DFT results

| Formula | Space group | System | Theory | Remark | Result |
|---|---|---|---|---|---|
| YPdAs | No. 62 | negative charge carriers (e⁻) | HSE06+SOC | - | thermopower at 300 K for a doping level of 1e+18 cm⁻³ -16 μV K⁻¹; thermopower at 300 K for a doping level of 1e+19 cm⁻³ -108 μV K⁻¹; thermopower at 300 K for a doping level of 1e+20 cm⁻³ -82 μV K⁻¹; thermopower at 300 K for a doping level of 1e+21 cm⁻³ -39 μV K⁻¹ |
| BaY2Si2O7F2 | No. 2 | at 300 K | r2SCAN | - | median phonon mean free path for heat conduction 35 nm; thermal-conductivity-weighted median phonon group velocity 3.1 km/s; median τ_ph (heat carriers) 11 ps |
| Cu2SiSe3 | Cmc21 | holes | r2SCAN+SOC | The undoped crystal's own electrons and holes change the coefficient by 10 μV/K or more up to 10¹⁸ per cm³ at 900 K, and the second set's often at heavier doping and lower temperature too. Those values hang on the gap, and on giving electrons and holes the same relaxation time. r2SCAN usually makes a gap too narrow. HSE06 gives these bands a gap of 1.68 eV | thermopower at 600 K for a doping level of 1e+18 cm⁻³ 669 μV K⁻¹; thermopower at 600 K for a doping level of 1e+19 cm⁻³ 472 μV K⁻¹; thermopower at 600 K for a doping level of 1e+20 cm⁻³ 282 μV K⁻¹; thermopower at 600 K for a doping level of 1e+21 cm⁻³ 126 μV K⁻¹ |
| ordered SnSe0.2S0.8 | No. 12 | negative charge carriers (e⁻) | HSE06+SOC | - | peak relaxation-time-normalized power factor at 300 K 20 ×10¹⁰ W/(m K² s); peak relaxation-time-normalized power factor at 600 K 38 ×10¹⁰ W/(m K² s); peak relaxation-time-normalized power factor at 900 K 59 ×10¹⁰ W/(m K² s) |
| Cu2MgSiTe3S | No. 8 | - | r2SCAN+rVV10 | - | Cu a-axis RMS displacement at 298 K 0.131 Å; Cu rms displacement from equilibrium along b, ⟨u_b²⟩^(1/2), at 298 K 0.131 Å; Cu c-axis RMS displacement at 298 K 0.133 Å; Mg a-axis RMS displacement at 298 K 0.120 Å; Mg rms displacement from equilibrium along b, ⟨u_b²⟩^(1/2), at 298 K 0.126 Å; Mg c-axis RMS displacement at 298 K 0.139 Å |
| Sr6Sc2Al4O15 | No. 5 | - | r2SCAN | - | ε_∞ 3.38; ε_ion 12.6; optical refractive index 1.84; Δn 0.012; reflectivity below the band gap 0.087; electronic polarizability α_e 38.6 Å³ per formula unit |
| Li2ZrF6 | No. 162 | - | r2SCAN | - | averaged Li self-IFC 54 N/m; averaged Zr self-IFC 460 N/m; averaged F self-IFC 119 N/m |
| AgCuIn2Se4 | No. 121 | - | HSE06+SOC | - | intrinsic carrier density at 600 K 3.9e+16 cm⁻³; intrinsic carrier density at 900 K 5.5e+17 cm⁻³ |
| La2Te4O11 | No. 15 | - | r2SCAN | - | highest polar LO phonon frequency 813 cm-1 |
| BaSr2GaO4F | I4/mcm | electrons | HSE06+SOC | - | thermopower at 600 K for a doping level of 1e+18 cm⁻³ -462 μV K⁻¹; thermopower at 600 K for a doping level of 1e+19 cm⁻³ -268 μV K⁻¹; thermopower at 600 K for a doping level of 1e+20 cm⁻³ -102 μV K⁻¹ |
| Ge(SO3)2 | No. 14 | - | r2SCAN | - | ε_∞ 3.05; ε_ion 4.06; optical refractive index 1.75; Δn 0.110; reflectivity below the band gap 0.074; electronic polarizability α_e 11.4 Å³ per formula unit |
| SrAg2SiSe2S2 | No. 5 | - | r2SCAN | signs depend on the cell's orientation | piezoelectric coefficient d14 6.0 pC/N; piezoelectric coefficient d16 -3.0 pC/N; piezoelectric coefficient d21 3.3 pC/N; piezoelectric coefficient d22 0.9 pC/N; piezoelectric coefficient d23 -9.9 pC/N; piezoelectric coefficient d25 28.9 pC/N |